Calculations on an O atom (bonded to 4 Zn; to 5 Zn without the defect; 2.85 Å from the defect) at an O vacancy with one H 2.6 Å away (charge -1; as H on metal; the missing O was bonded to 1 Ga and 2 Zn; the metals nearest to the vacant site are Zn at 1.4 Å, Zn at 1.5 Å, Zn at 1.8 Å, Ga at 2.5 Å and Zn at 2.9 Å) in amorphous gallium zinc oxide with an atomic Ga:Zn ratio of 1:5 with r2SCAN (remark: such values missed their lab check; a learned potential made the glass; it may ionize in a larger cell; metals trap two of the electrons, and in HSE06 such forms are almost never as stable as charge +1; the sign means little, as η is near 1) yield a quadrupole coupling C_Q of ¹⁷O of -2.19 MHz and a field-gradient asymmetry η of 0.99.
Calculations on an O atom (bonded to 4 Zn; 2.73 Å from the defect) at an O vacancy holding two H (charge +2; as one H on metal and a hydroxyl; the missing O was bonded to 4 Zn; nearest metals Zn at 1.8 Å, Zn at 1.9 Å, Zn at 2.1 Å, Zn at 2.4 Å and Zn at 3.4 Å) in amorphous Ga-Zn oxide (Ga:Zn = 1:2) with LAK on r²SCAN geometries (remark: such values missed their lab check; a learned potential made the glass) yield a quadrupole coupling C_Q of ¹⁷O of 3.36 MHz.
With LAK on r²SCAN geometries, we obtain for an O atom (bonded to 2 Ga and 1 Zn; 2.76 Å from the defect) at an O vacancy holding one H (charge -1; as H on metal; the missing O was bonded to 2 Ga and 1 Zn; nearest metals Ga at 1.5 Å, Ga at 1.5 Å, Zn at 2.0 Å, Zn at 3.8 Å and In at 3.8 Å) in amorphous InGaZnO4 (remark: such values missed their lab check; a learned potential made the glass; metals trap two of the electrons, and in HSE06 such forms are almost never as stable as charge +1) a quadrupole coupling C_Q of ¹⁷O of 5.06 MHz.
Calculations on an O atom (neighbours Ga at 1.90 Å (which has 3 O), In at 2.19 Å (6 O), In at 2.30 Å (6 O), In at 2.34 Å (5 O); 2.59 Å from the defect) at an O vacancy holding one H (charge +1; as H on metal; the missing O was bonded to 2 In and 1 Ga; nearest metals Ga at 1.9 Å, In at 2.1 Å, In at 2.2 Å, In at 3.4 Å and In at 3.6 Å) in amorphous In-Ga oxide (In:Ga = 2:1) with LAK on r²SCAN geometries (remark: such values missed their lab check; a learned potential made the glass) yield a quadrupole coupling C_Q of ¹⁷O of -2.10 MHz and a field-gradient asymmetry η of 0.50.